{"compound": "Ni3Si4", "space_group": "C2/m", "system": "(010) surface, 9.0 Å film", "method": "PBEsol", "surface energy [J m-2]": 1.9}